Computed values

* NbW$_{2}$MoSe$_{8}$ in Cm, neutral $\mathrm{V_{W}}$ (site 1 of 2), 24-atom host supercell: rVV10 density of states within about 0.4 eV of the Fermi level 0.218 states/eV per atom
* Sc$_{2}$PTe$_{2}$, $\mathrm{Cl_{Te}}$ in a sheet, 7.14% Cl-doped: DFT-r2SCAN density of states within about 0.4 eV of the Fermi level 0.395 states/eV per atom